First-principles data

## orthorhombic TaSi2 in Pnma
optB88-vdW results
remark: doubtful: it includes the strain energy of another functional's geometry
enthalpy of formation: -0.27 eV atom⁻¹
experimental value: TaSi2 (hexagonal, P6222): formation enthalpy = -119.2 kJ/mol

## orthorhombic Ru2CoAl3 in Cmmm
WC results
density of states within about 0.2 eV of the Fermi energy: 0.765 states/eV per atom

## orthorhombic BiNS2F6 in Cmmm
r2SCAN+D3(BJ) results
remark: doubtful
electron band mass: 1.96 mₑ

## rhombohedral Mg5Ni3O8 in R-3m, spins parallel
HLE16 results
magnetic moment per atom: 0.38 μB per atom

## tetragonal TaPd in P4/nmm
PET-OMat-S (machine-learned potential) results
volume per atom: 16.7 A^3/atom

## tetragonal CuCd2GaTe4 in I-42m
HSE06 hybrid DFT results
theoretical electronic band gap: 1.34 eV

## trigonal HfW2Se8 in P-3m1
rev-vdW-DF2 results
density: 6.247 g/cm^3
mean NN distance: 2.345 Å
cell length a: 7.574 Å
lattice parameter c: 6.302 Å
first-shell ⟨d⟩ at the Se site: 2.328 Å

## tetragonal Ti5Mo4Fe in P4/mmm
MS1 results
density of states within about 0.2 eV of the Fermi energy: 1.325 states/eV per atom